Q: What does TM give for MgTaRh2 in P4/mmm (on the lattice of MgWRh2)?
A: The calculated VBM–CBM gap is 0.0 eV.

Q: What does TM give for WPtAg in No. 129?
A: The calculated VBM–CBM gap is 0.0 eV.